Crystal & Symmetry & Theory & Remark & Result \\
\hline
Er$_{2}$Au$_{5}$F$_{21}$ & P$\bar{1}$ & r2SCAN shifted to the HSE06 gap & 4f levels left out & direct optical absorption onset E$_{onset}$ at 1 μm⁻¹ 4.17 eV; calculated energy difference ΔE (absorption onset minus band gap) 0.18 eV; direct optical absorption onset E$_{onset}$ at 10 μm⁻¹ 5.80 eV; direct-transition absorption coefficient α(589 nm) 0.00 per μm; limiting efficiency of a 0.5-micrometre-thick solar cell based on the direct absorption spectrum 0.0 % \\
CsRbLi4As2 & Pmm2 & r2SCAN+rVV10 & - & density-of-states mass of conduction electrons 0.27 m_0; effective density of states in the conduction band at 300 K 3.6e+18 cm⁻³; energy separation to the next conduction band 0.85 eV; m$_{h}$ 0.59 m_0; valence band DOS mass 1.5 m_0; N$_{v}$ at 300 K 4.5e+19 cm⁻³ \\
rhombohedral ULa$_3$K$_3$Se$_8$ & R$\bar{3}$m, #166 & r2SCAN+rVV10 & - & ab-plane hole mass 13 m_0 \\
La$_{2}$In$_{3}$Ge$_{2}$ & C2/m & DFT-r2SCAN & - & bare Drude plasma energy 4.01 eV; smallest eigenvalue of the unscreened plasma frequency tensor 3.55 eV; lowest bulk plasmon energy 12.66 eV; plasmonic quality factor −ε$_{1}$/ε$_{2}$ at 633 nm 0.22; solar absorptance α$_{s}$ (opaque) 38 %; visible transmittance T$_{vis}$ at a film thickness of 10 nm 21 % \\
NH$_{4}$AlBr$_{4}$ & I4$_{1}$/a & DFT-HSE06 & - & calculated bandgap 5.25 eV \\
Ba$_{4}$CaB$_{3}$N$_{6}$ & Im$\bar{3}$m & DFT-r2SCAN & - & DOS at E$_{F}$ 0.71 per eV per atom \\
SrCaCuF$_{6}$ & P$\bar{3}$1c & DFT-r2SCAN & - & density-of-states mass of conduction electrons 17 m_0; effective density of states in the conduction band at 300 K 1.7e+21 cm⁻³; energy separation to the next conduction band of the same spin 0.00 eV; energy separation to the opposite-spin conduction band minimum 3.20 eV; m$_{h}$ 46 m_0; valence band DOS mass 15 m_0 \\
AgGa$_{3}$Cr$_{8}$Se$_{16}$ & P$\bar{4}$m2 & DFT-r2SCAN & - & DOS at E$_{F}$ 0.23 per eV per atom \\
VPdAsO & P4/nmm & DFT-r2SCAN & - & enthalpy of formation -0.96 eV per atom \\
MgGa$_{2}$Al & Pnma & DFT-r2SCAN & - & product of resistivity and electron mean free path along the least favourable axis 28.8 ×10⁻¹⁶ Ω m² \\
MgTe$_{2}$O$_{5}$ & Pbcn & DFT-r2SCAN & - & B$_{0}$ 65 GPa \\
Sc$_{10}$Sb$_{3}$As$_{3}$ & P$\bar{6}$2m & DFT-r2SCAN & - & μ$_{0M}$ 0.088 T; DOS spin polarization at E$_{F}$ 3 % \\